Simulation summary

## Cs2Se3S2 (C2/m)
r2SCAN+rVV10 results
nearest neighbours (Se–S): 2.19 Å
nearest neighbours (Cs–Se): 3.58 Å

## LaHBrCl (No. 160)
r2SCAN+rVV10 results
nearest neighbours (La–H): 2.35 Å
nearest neighbours (La–Cl): 2.93 Å
nearest neighbours (H–Br): 3.05 Å